Simulation summary

HSE06 gives trigonal SrCu2GeO4 in P3_221 a theoretical band gap of 1.95 eV.

LDA gives HfTi3C4 in Pmmm a theoretical band gap of 0.00 eV.

r²SCAN gives AlPb2TaO6 in Fm-3m a bulk elastic modulus of 192 GPa.

GGA-PBEsol predicts that monoclinic MnFe2PtPd2 in C2/m has a density of states within about 0.2 eV of the Fermi energy of 0.702 states/eV per atom, an electron spin polarization in an energy window around E_F of -38.49 % and a largest on-site spin moment of 3.495 Bohr magnetons.

AM05 gives monoclinic Mg2ZrMnN4 in P2/m a theoretical band gap of 0.00 eV.

rVV10 predicts that tetragonal CSe2 in P4_2/mnm (pressure: 4 GPa) (remark: without LO-TO splitting) has a highest phonon wavenumber at q = 0 (without LO–TO splitting) of 1233 cm⁻¹.

r²SCAN predicts that tetragonal CoPd4Ni2Cu in P4mm (-1% isotropic strain within the (001) plane) has a density of states within about 0.2 eV of the Fermi energy of 0.939 states/eV per atom, an electron spin polarization in an energy window around E_F of -66.34 %, a largest on-site spin moment of 2.182 Bohr magnetons, a strain-induced change in total energy of 1.345 meV/atom and a ⟨σ_∥⟩ (tension positive) of -1.913 GPa.

r²SCAN predicts that rhombohedral Pd6Se in R-3m (+1% uniaxial strain parallel to [1-100]) has a strain-induced change in total energy of -0.005 meV/atom and a tension-positive uniaxial stress of 0.025 GPa.

HSE06 predicts that Ag3RuF7 in Cm has a theoretical band gap of 1.96 eV.

LDA gives L10 MnGa in P4/mmm (+1% uniaxial strain parallel to [110]) (remark: not the ground state) a magnetic moment per atom of 0.00 μB/atom.

PET-OMat-S (machine-learned potential) predicts that tetragonal YbBiO4 in I4_1/amd (remark: without LO-TO splitting) has a highest phonon wavenumber at q = 0 (without LO–TO splitting) of 662 cm⁻¹.

r²SCAN predicts that monoclinic Y6AsBi3Sb2 in C2 (+3% uniaxial strain parallel to [100]) has an average volume per atom of 30.2 A^3/atom.

BLYP predicts that a 2D form of AlOCl has an ionisation energy of 7.63 eV.

HSE06 gives tetragonal SrCuS2 in P4/mmm a density of states within about 0.2 eV of the Fermi energy of 0.186 states/eV per atom and a mean magnitude of the group velocity on the Fermi surface of 10.34 10⁵ m/s.

rev-vdW-DF2 gives rhombohedral Sb2Se2S in R3m a G_VRH of 23.84 GPa, a polycrystalline Young's modulus (Hill) of 59.08 GPa, an elastic constant C11 of 90.01 GPa, an elastic constant C12 of 26.78 GPa and an elastic constant C13 of 22.50 GPa.

r²SCAN predicts that tetragonal NiCo2Ge2 in P4/mbm (pressure: 20 GPa) has a density of states within about 0.2 eV of the Fermi energy of 0.603 states/eV per atom.